Simulation summary

| formula | space group | lab value | functional | remark | formation energy from the elements [eV atom⁻¹] |
|---|---|---|---|---|---|
| Ni$_{3}$Ti | Fm$\bar{3}$m | Ni3Ti (D024, P63/mmc): formation enthalpy -140 kJ/mol | PBEsol | - | -0.32 |
| Cu$_{4}$RuNb | F$\bar{4}$3m | - | BLYP | - | 0.03 |
| InFeCe$_{3}$ | Pm$\bar{3}$m | - | r2SCAN | - | -0.15 |
| Al$_{2}$ZnPd$_{5}$ | Cmmm | - | HSE06 | doubtful: it includes the strain energy of another functional's geometry | -0.90 |